Crystal; Symmetry; Theory; Result
inverse trirutile Cr2MoO6; -; r²SCAN+U; "theoretical density 5.29 g/cm3; energy relative to competing phases 12 meV/atom"
Mg4O; R-3m; r²SCAN; "theoretical density 2.21 g/cm3; energy relative to competing phases 196 meV/atom; E_coh 2.93 eV/atom; N(E_F) 0.29 per eV per atom"
SrBiScHfO6; Pc; r²SCAN; "theoretical density 7.52 g/cm3; energy relative to competing phases 34 meV/atom; E_coh 6.23 eV/atom"
LiGaTi2O6; R3; r²SCAN; "theoretical density 4.50 g/cm3; energy relative to competing phases 40 meV/atom; E_coh 5.94 eV/atom"
Ca2AgO3; P-1; r²SCAN; "theoretical density 4.80 g/cm3; energy relative to competing phases 33 meV/atom; E_coh 4.79 eV/atom"
Sc3P2Te; P-3m1; r²SCAN+rVV10; "theoretical density 4.35 g/cm3; energy relative to competing phases 24 meV/atom; E_coh 5.36 eV/atom; N(E_F) 0.25 per eV per atom"
BAs3O6; P21; r²SCAN; "theoretical density 3.51 g/cm3; energy relative to competing phases 46 meV/atom; E_coh 4.72 eV/atom"
CsAg; Pm-3m; r²SCAN; "theoretical density 4.58 g/cm3; E_coh 1.67 eV/atom; N(E_F) 0.025 per eV per atom"
PbBiFeTiO6; R3; r²SCAN+U; "theoretical density 8.07 g/cm3; energy relative to competing phases 24 meV/atom"
HfMo6S8; P-1; r²SCAN; "theoretical density 5.87 g/cm3; E_coh 5.23 eV/atom"
La8Sn4O3; Pmm2; r²SCAN+rVV10; "theoretical density 6.47 g/cm3; E_coh 5.59 eV/atom; N(E_F) 0.183 per eV per atom"
MgAl2; P4/nmm; r²SCAN+rVV10; "theoretical density 2.43 g/cm3; energy relative to competing phases 45 meV/atom; E_coh 3.07 eV/atom; N(E_F) 0.39 per eV per atom"
Na4Ag3Al10Si4; I4/mmm; r²SCAN; "theoretical density 3.20 g/cm3; energy relative to competing phases 15 meV/atom; N(E_F) 0.16 per eV per atom"
Zr2Ir; I4/mcm; r²SCAN; "theoretical density 10.19 g/cm3; energy relative to competing phases 33 meV/atom; E_coh 6.90 eV/atom; N(E_F) 0.97 per eV per atom"
Nb3F8; P-3m1; r²SCAN+rVV10; "theoretical density 4.80 g/cm3; energy relative to competing phases 186 meV/atom; E_coh 5.38 eV/atom"
Li3NiIr5Zn; Cm; GGA-PBEsol; "theoretical density 14.08 g/cm3; energy relative to competing phases 25 meV/atom; N(E_F) 0.67 per eV per atom"